ordered MoS₀.₅Te₁.₅ in P6̄m2, #187, P3m1 chemical order, 12% hetero-pairs | LDA (remark: doubtful: a label or description may not fit the structure that was computed) | configurational energy relative to the ordered P3m1 structure containing 22% unlike pairs 11.11 meV/atom